DFT results

Crystal & Case & Method & Remark & Result \\
\hline
amorphous SiO2 with 4.1 OH per 100 Å² of surface & reaction O-H* + B2H6 → O-BH2* + BH3* + H2 (with further changes of bonds), 1.45 nm² cell, gas at 10 Pa & transition-state theory on optB88-vdW//r²SCAN+rVV10 & not checked against measurements; one patch of a glass that a learned potential made; other bonds change too; the slab has a lower form & log10 of the rate constant of desorption of the gaseous product in s⁻¹ (250 °C) 12.4 \\
a-Si3N4 surface bearing 4.3 NH2 groups and 4.3 NH groups per nm² & reaction CH3O3S* + H2O → MeSO3H + OH* at a full inhibitor layer of methanesulfonic acid (bound by MeSO3H + NH2* → CH3SO3* + NH3; 3.4 per nm²), 1.16 nm² cell, gas at 10 Pa & transition-state theory on r²SCAN+rVV10 & this method missed its lab check on layers' densities and losses; its edge-sharing tetrahedra may be unusually reactive; one patch of a glass that a learned potential made; the slab has a lower form & log10 of the rate constant of desorption of the gaseous product in s⁻¹ (250 °C) 7.0; log10 of the reaction probability per collision (250 °C) -15.1 \\